Computed values

- B3 beryllium selenide, biaxial ε$_∥$ = +0.5%, (001) plane: MGGAC calculated smallest direct gap 6.150 eV; vs expt.: unstrained BeSe (zincblende, F-43m): smallest direct gap = 5.5 eV (direct gap at zone centre)